Computed values

tetragonal MgZr<sub>2</sub>N<sub>3</sub>Cl in P4/mmm
functional: PBEsol
atomic volume: 14 Å3/atom

trigonal ordered In<sub>0.25</sub>Al<sub>0.75</sub>P in P3m1
functional: GFN1-xTB (tight binding)
atomic volume: 23 Å3/atom

tetragonal Ta<sub>4</sub>C<sub>5</sub> in I4/m, +1% biaxial strain in the (001) plane
functional: PBE
atomic volume: 12 Å3/atom

tetragonal NbWO<sub>5</sub> in I4mm, at 3 GPa
functional: PBE
atomic volume: 18 Å3/atom

trigonal ordered SnS<sub>1.5</sub>Te<sub>0.5</sub> in P3m1
functional: optB88-vdW
atomic volume: 26 Å3/atom

rhombohedral LiPd<sub>4</sub>AgAl<sub>2</sub> in R-3m
functional: PBEsol
atomic volume: 14 Å3/atom

Lu4La2Mn23 in Imm2
functional: PBE
atomic volume: 15 Å3/atom

monoclinic Li<sub>5</sub>Mn<sub>3</sub>P<sub>4</sub>O<sub>16</sub> in Pm
functional: PBE+U
atomic volume: 11 Å3/atom